DFT results

Within G0W0+BSE, ZnMg2O3 [Immm, orthorhombic] is found to have a refractive index n at 589 nm with electron-hole interaction of 1.879.
ilmenite-type ZnGeO3 [R-3] (on the lattice of ZnTiO3) was studied in HSE06+BSE, where its refractive index n at 589 nm with electron-hole interaction equals 2.064.
ordered Ga0.25Al0.75N [Amm2, orthorhombic] (-1.5% equibiaxial strain in (001), other strain components zero) was studied in HSE06+BSE, where its refractive index n at 589 nm with electron-hole interaction equals 2.301.
Within HSE06+BSE, ordered Hf0.5Zr0.5GeO4 [I-4m2, tetragonal] ((100) plane strained biaxially by -3%) is found to have a refractive index n at 589 nm with electron-hole interaction of 2.061.
ordered Ba0.5Sr0.5CaOSe [P3m1, trigonal] (fixed BaSrCa2O2S2 cell) was studied in HSE06+BSE, where its refractive index n at 589 nm with electron-hole interaction equals 2.299.
SiSSe [Cc, monoclinic] was studied in HSE06+BSE, where its refractive index n at 589 nm with electron-hole interaction equals 2.612.
Within HSE06+BSE, gallium(III) nitride (sheared by +2.25% between the [11-20] and [1-100] axes) is found to have a refractive index n at 589 nm with electron-hole interaction of 2.461. Measurements on unstrained GaN (P63mc) find a refractive index of 2.33.
Within HSE06+BSE, AlBN2 [P-4m2, tetragonal] is found to have a refractive index n at 589 nm with electron-hole interaction of 2.254.
t-hafnia was studied in HSE06+BSE, where its refractive index n at 589 nm with electron-hole interaction equals 2.223. Measurements on HfO2 (phase not stated) find a refractive index of 2.122 (at 589 nm).
Within HSE06+BSE, actinium(III) oxide [P-3m1, trigonal] (under 12 GPa) is found to have a refractive index n at 589 nm with electron-hole interaction of 2.234.
Mg2ZrTiO6 [C2/m] was studied in HSE06+BSE, where its refractive index n at 589 nm with electron-hole interaction equals 2.285.
Within HSE06+BSE, Mg5CaSe6 [C2/m, monoclinic] (under 4 GPa) is found to have a refractive index n at 589 nm with electron-hole interaction of 2.665.
CaTi2O4-type magnesium aluminum oxide (uniaxial strain ε = +2.25% along [100]) was studied in HSE06+BSE, where its refractive index n at 589 nm with electron-hole interaction equals 1.813. Experimentally, unstrained MgAl2O4 (spinel, Fd-3m) has a refractive index of 1.72 (visible light).
ZnBeO2 [I-42d, tetragonal] ((100) plane strained biaxially by +1%) was studied in HSE06+BSE, where its refractive index n at 589 nm with electron-hole interaction equals 1.963.
CaKCsBrI3 [Imm2, orthorhombic] was studied in HSE06+BSE, where its refractive index n at 589 nm with electron-hole interaction equals 1.982.
CsLiSe [P4/nmm] was studied in HSE06+BSE, where its refractive index n at 589 nm with electron-hole interaction equals 2.307.
Within HSE06+BSE, ordered Al1.5Ga0.5SiO5 [Pnn2, orthorhombic] is found to have a refractive index n at 589 nm with electron-hole interaction of 1.714.
Within HSE06+BSE, zirconium germanate [I41/amd, tetragonal] ((001) plane strained biaxially by +1%) is found to have a refractive index n at 589 nm with electron-hole interaction of 2.104.
Within HSE06+BSE, MgO [Fm-3m] (+1.5% shear strain between [001] and [110]) is found to have a refractive index n at 589 nm with electron-hole interaction of 1.849. Experimentally, unstrained MgO (Fm-3m) has a refractive index of 1.7 (infrared material).
AlTl2KF6 [Fm-3m, cubic] was studied in HSE06+BSE, where its refractive index n at 589 nm with electron-hole interaction equals 1.830.
PZO [R-3c, rhombohedral] was studied in G0W0+BSE, where its refractive index n at 589 nm with electron-hole interaction equals 2.711. As measured, PbZrO3 (Pbam) has a refractive index of 2.16 (at 589 nm, least principal value).
Within HSE06+BSE, Ba2SrCl6 [P-62m] is found to have a refractive index n at 589 nm with electron-hole interaction of 1.963.
Within HSE06+BSE, Ge2N2O [Cmc21, orthorhombic] (+3% [010] uniaxial strain, lateral dimensions fixed) is found to have a refractive index n at 589 nm with electron-hole interaction of 2.083. Measurements on Ge2N2O (phase not stated) find a refractive index of 1.8 (film, GeO2 layer nitrided by long ammonia anneal).
Within HSE06+BSE, spinel ZnGa2O4 [Fd-3m] is found to have a refractive index n at 589 nm with electron-hole interaction of 1.990. Measurements on it find a refractive index of 2.074 (spinel, single crystal, at 300 nm, ellipsometry).